1. InAl5N5As (space group P3m1), neutral Al vacancy (site 4 of 5), 36-atom cell, from the pure elements: r²SCAN formation energy 3.90 eV
2. MgY4In3, (100) film, about 10 Å thick ({110} on the underlying cubic axes): GGA-PBEsol electronic DOS in a window of about ±0.2 eV centered on the Fermi energy 0.854 states/eV per atom
3. SiTe2, neutral Te vacancy (site 2 of 2) in a sheet, 24-atom cell: LDA E$_{vac}$ − E$_{VBM}$ 5.26 eV
4. BaAgInP2 (space group C2/m), (110) surface, 8.1 Å film: vdW-DF-C09 (remark: doubtful: it includes the strain energy of another functional's geometry) E$_{surf}$ 0.75 J m⁻²